DFT-LDA predicts that a neutral Mo-on-Cr antisite in CrMo<sub>7</sub> in No. 166 (32-atom cell) has an average DOS within approximately ±0.4 eV of the Fermi level of 0.745 states/eV per atom.
r2SCAN meta-GGA predicts that a neutral Cu-on-Ni antisite in Cu<sub>5</sub>Ni in No. 38 (36-atom cell) has an average DOS within approximately ±0.4 eV of the Fermi level of 0.448 states/eV per atom.
mBEEF gives A15 Nb<sub>3</sub>Ge an average DOS within approximately ±0.4 eV of the Fermi level of 1.044 states/eV per atom.
r2SCAN meta-GGA predicts that a neutral Pt vacancy in AlCuPtIr in No. 216 (32-atom cell) has an average DOS within approximately ±0.4 eV of the Fermi level of 0.428 states/eV per atom.
HSEsol predicts that La2ScZrAs4 in P2/m has an average DOS within approximately ±0.4 eV of the Fermi level of 0.235 states/eV per atom.
HSE06 hybrid DFT gives Al<sub>6</sub>CuPt in No. 47 an average DOS within approximately ±0.4 eV of the Fermi level of 0.305 states/eV per atom.
r2SCAN+rVV10 predicts that a neutral Mn vacancy in Zn<sub>4</sub>Rh<sub>3</sub>Mn in No. 123 (32-atom cell) has an average DOS within approximately ±0.4 eV of the Fermi level of 0.471 states/eV per atom, a spin polarization near E<sub>F</sub> of -4.89 %, a total magnetization of the cell of 11.36 μ_B and a maximum spin magnetic moment on a single atom of 3.902 μ_B.
DFT (PBEsol) predicts that a neutral Pt vacancy in Pd<sub>4</sub>Pt<sub>4</sub>Mg in No. 139 (27-atom cell) has an average DOS within approximately ±0.4 eV of the Fermi level of 1.088 states/eV per atom.
vdW-DF3-opt2 predicts that a neutral Ni-on-Ta antisite in TaNiGe in P-62m (27-atom cell) has an average DOS within approximately ±0.4 eV of the Fermi level of 0.674 states/eV per atom.
r2SCAN+D3(BJ) predicts that Ag substituting for Cu (7-fold site) in Sc3Cu7Zn2 in R-3m (4.76% Ag) has an average DOS within approximately ±0.4 eV of the Fermi level of 0.617 states/eV per atom.
r2SCAN meta-GGA gives a neutral Si vacancy (3-fold site) in ScCoTiSi2 in C2/m (30-atom cell) an average DOS within approximately ±0.4 eV of the Fermi level of 0.666 states/eV per atom.
r2SCAN+SOC predicts that Nb<sub>3</sub>Ta<sub>5</sub>C<sub>8</sub> in No. 166 has an average DOS within approximately ±0.4 eV of the Fermi level of 0.327 states/eV per atom.